Simulation summary

Q: What does AMSET without the carriers' screening of phonons (r2SCAN's bands fitted to HSE06's, with spin-orbit coupling) give for InNa3O3 (space group P2_1/c) (temperature: 900, bands: hse06, carriers: electrons, doping: 19)?
A: The thermoelectric power from AMSET for 10¹⁹ electrons/cm³ at 900 K is -311 uV/K, the n-type PF_max at 900 K calculated with AMSET is 2.1 μW/(cm K²), the (S²σ)_max along the best-performing axis (n-type, T = 900 K, AMSET) is 2.2 μW/(cm K²), the AMSET peak σS² along the most favourable axis divided by σS² along the least favourable axis at equal n-type doping and 900 K is 1.1 and the zT_max (n-type, 900 K, assumed κ_lat) is 0.17.

Task: estimate the AMSET without the carriers' screening of phonons (r2SCAN's bands fitted to HSE06's, with spin-orbit coupling) result for AgInSe4Zn2 (space group I-42m).
Answer: thermoelectric power from AMSET for 10¹⁹ electrons/cm³ at 900 K -188 uV/K, inverse electron lifetime due to polar phonons in the impurity-free crystal at 900 K 95.6 per ps and Fröhlich scattering fraction for electrons in the impurity-free crystal at 900 K 95 %

Task: estimate the AMSET without the carriers' screening of phonons (r2SCAN's bands fitted to HSE06's, with spin-orbit coupling) result for BPSi2 (space group I-42d) (temperature: 900, bands: hse06, carriers: electrons, doping: 19).
Answer: thermoelectric power from AMSET for 10¹⁹ electrons/cm³ at 900 K -414 uV/K, n-type PF_max at 900 K calculated with AMSET 59.9 μW/(cm K²), (S²σ)_max along the best-performing axis (n-type, T = 900 K, AMSET) 75.7 μW/(cm K²), AMSET peak σS² along the most favourable axis divided by σS² along the least favourable axis at equal n-type doping and 900 K 2.7 and zT_max (n-type, 900 K, assumed κ_lat) 2.11

Q: What does AMSET, without screening, in r2SCAN with spin-orbit coupling give for BeMgP4Sn2 (space group I-4) (temperature: 900, carriers: electrons, doping: 19)?
A: The thermoelectric power from AMSET for 10¹⁹ electrons/cm³ at 900 K is -483 uV/K.

Task: estimate the AMSET without the carriers' screening of phonons (r2SCAN's bands fitted to HSE06's, with spin-orbit coupling) result for chalcopyrite cadmium tin phosphide (space group I-42d).
Answer: thermoelectric power from AMSET for 10¹⁹ electrons/cm³ at 900 K -174 uV/K, inverse electron lifetime due to polar phonons in the impurity-free crystal at 900 K 31.4 per ps, Fröhlich scattering fraction for electrons in the impurity-free crystal at 900 K 89 % and AMSET n-type conductivity at 900 K for n = 10¹⁹ cm⁻³ 360 S/cm

Task: estimate the AMSET without the carriers' screening of phonons (r2SCAN's bands fitted to HSE06's, with spin-orbit coupling) result for aluminum antimonide.
Answer: thermoelectric power from AMSET for 10¹⁹ electrons/cm³ at 900 K -476 uV/K, inverse electron lifetime due to polar phonons in the impurity-free crystal at 900 K 36.6 per ps, Fröhlich scattering fraction for electrons in the impurity-free crystal at 900 K 59 % and AMSET n-type conductivity at 900 K for n = 10¹⁹ cm⁻³ 88 S/cm

Task: estimate the AMSET without the carriers' screening of phonons (r2SCAN's bands fitted to HSE06's, with spin-orbit coupling) result for CaMg5O6 (space group C2/m) (temperature: 900, bands: hse06, carriers: electrons, doping: 19).
Answer: thermoelectric power from AMSET for 10¹⁹ electrons/cm³ at 900 K -280 uV/K, n-type PF_max at 900 K calculated with AMSET 1.9 μW/(cm K²), (S²σ)_max along the best-performing axis (n-type, T = 900 K, AMSET) 1.9 μW/(cm K²), AMSET peak σS² along the most favourable axis divided by σS² along the least favourable axis at equal n-type doping and 900 K 1.0 and zT_max (n-type, 900 K, assumed κ_lat) 0.14

Task: estimate the AMSET without the carriers' screening of phonons (r2SCAN's bands fitted to HSE06's, with spin-orbit coupling) result for AlInSb2 (space group P-4m2).
Answer: thermoelectric power from AMSET for 10¹⁹ electrons/cm³ at 900 K -337 uV/K and inverse electron lifetime due to polar phonons in the impurity-free crystal at 900 K 29.3 per ps

Q: What does AMSET without the carriers' screening of phonons (r2SCAN's bands fitted to HSE06's, with spin-orbit coupling) give for Cd2STe3Zn2 (space group C2)?
A: The thermoelectric power from AMSET for 10¹⁹ electrons/cm³ at 900 K is -197 uV/K, the inverse electron lifetime due to polar phonons in the impurity-free crystal at 900 K is 105.9 per ps and the Fröhlich scattering fraction for electrons in the impurity-free crystal at 900 K is 95 %.

Task: estimate the AMSET without the carriers' screening of phonons (r2SCAN's bands fitted to HSE06's, with spin-orbit coupling) result for Ag2GeMgTe4 (space group I-42m).
Answer: thermoelectric power from AMSET for 10¹⁹ electrons/cm³ at 900 K -304 uV/K, inverse electron lifetime due to polar phonons in the impurity-free crystal at 900 K 63.4 per ps and Fröhlich scattering fraction for electrons in the impurity-free crystal at 900 K 86 %